DFT results

Task: estimate the r2SCAN meta-GGA result for a two-dimensional crystal of tantalum molybdenum sulfide TaMoS4 (biaxially strained in plane by +4.5%).
Answer: vacuum work function 6.21 eV

Task: estimate the DFT (PBEsol) result for a sheet of Nb2CO2.
Answer: vacuum work function 5.73 eV

Q: What does DFT (PBEsol) give for a two-dimensional crystal of HfSe2Te2Zr (biaxially strained in plane by -1.5%) (remark: doubtful)?
A: The vacuum work function is 4.83 eV.

Task: estimate the DFT-LDA result for a two-dimensional crystal of molybdenum rhenium selenide MoReSe4 (biaxially strained in plane by -0.5%).
Answer: vacuum work function 4.50 eV

Task: estimate the DFT (PBEsol) result for a two-dimensional crystal of zirconium titanium tin telluride ZrTiSn2Te8.
Answer: vacuum work function 5.06 eV

Task: estimate the DFT (PBEsol) result for a two-dimensional crystal of Se3SnTeZr (remark: doubtful).
Answer: vacuum work function 5.45 eV

Task: estimate the vdW-DF result for a two-dimensional crystal of niobium tungsten selenide NbWSe4 (biaxially strained in plane by +1.5%).
Answer: vacuum work function 5.54 eV

Q: What does DFT (PBE) give for a two-dimensional crystal of BrClO2V2 (biaxially strained in plane by +1.6%) (remark: doubtful)?
A: The vacuum work function is 5.12 eV.

Task: estimate the r2SCAN meta-GGA result for a two-dimensional crystal of SSeTi (remark: doubtful).
Answer: vacuum work function 5.51 eV

Task: estimate the DFT (PBEsol) result for a two-dimensional crystal of molybdenum tin selenide MoSnSe4 (lattice fixed to that of VSnSe4).
Answer: vacuum work function 5.11 eV

Task: estimate the DFT (PBEsol) result for a two-dimensional crystal of P2Te4Ti3Zr (biaxially strained in plane by +3%).
Answer: vacuum work function 5.17 eV

Task: estimate the DFT (PBE) result for a sheet of NbMoS4.
Answer: vacuum work function 5.89 eV

Q: What does DFT (PBE) give for a two-dimensional crystal of FeSe2Te2V (remark: doubtful)?
A: The vacuum work function is 4.16 eV.

Task: estimate the r2SCAN meta-GGA result for a sheet of Sb2TaNbS8 (+1% biaxial strain in its plane).
Answer: vacuum work function 5.62 eV

Q: What does DFT (PBE) give for a two-dimensional crystal of vanadium tin sulfide VSn3S8 (biaxially strained in plane by +1.5%) (remark: doubtful: the cells may be in different spin or electronic states, so their differences needn't come from the stated change)?
A: The vacuum work function is 6.31 eV.

Q: What does DFT-LDA give for a two-dimensional crystal of zinc thioaluminate (remark: doubtful)?
A: The vacuum work function is 6.85 eV.

Q: What does DFT (PBEsol) give for a sheet of NbSe2?
A: The vacuum work function is 4.98 eV.

Q: What does DFT (PBE) give for a two-dimensional crystal of PdS3Se3Ta2 (remark: doubtful)?
A: The vacuum work function is 5.32 eV.

Task: estimate the rev-vdW-DF2 result for a two-dimensional crystal of cadmium carbide CdC12.
Answer: vacuum work function 4.52 eV

Q: What does r2SCAN meta-GGA give for a two-dimensional crystal of vanadium tin selenide VSnSe4 (+2% in-plane uniaxial strain perpendicular to the shortest lattice vector, other dimensions fixed)?
A: The vacuum work function is 5.79 eV.

Task: estimate the DFT (PBEsol) result for a sheet of MnSSe (remark: doubtful).
Answer: vacuum work function 5.10 eV

Task: estimate the DFT-LDA result for a two-dimensional crystal of molybdenum ditelluride (+3% uniaxial strain along the shortest lattice vector).
Answer: vacuum work function 4.81 eV

Q: What does r2SCAN+rVV10 give for a two-dimensional crystal of S3SeTaW (uniaxial ΔL/L0 = -1% along the in-plane direction orthogonal to a shortest lattice vector) (remark: doubtful)?
A: The vacuum work function is 5.77 eV.

Q: What does DFT (PBEsol) give for a sheet of HfSeTe (+1.5% biaxial strain in its plane)?
A: The vacuum work function is 4.79 eV.

Q: What does HSE03 give for a two-dimensional crystal of HfSe2Te2W (remark: doubtful: this k-mesh is coarse for a metal)?
A: The vacuum work function is 4.99 eV.

Q: What does DFT (PBE) give for a two-dimensional crystal of zirconium tin telluride ZrSnTe4?
A: The vacuum work function is 5.27 eV.

Task: estimate the DFT (PBE) result for a two-dimensional crystal of MoSSe (remark: doubtful).
Answer: vacuum work function 4.41 eV

Q: What does r2SCAN meta-GGA give for a two-dimensional crystal of MoS2Se2Ta?
A: The vacuum work function is 5.73 eV.

Task: estimate the LDA+SOC result for a sheet of NbWS2Se2 (+1.6% biaxial strain in its plane) (remark: doubtful).
Answer: vacuum work function 5.72 eV

Q: What does DFT-LDA give for a two-dimensional crystal of chromium niobium sulfide CrNbS4?
A: The vacuum work function is 5.90 eV.

Q: What does RPBE give for a sheet of Nb2SnMoS8 (+3.2% uniaxial strain along a shortest lattice vector)?
A: The vacuum work function is 5.84 eV.

Task: estimate the revPBE result for a two-dimensional crystal of Br2CoCrS2.
Answer: vacuum work function 5.74 eV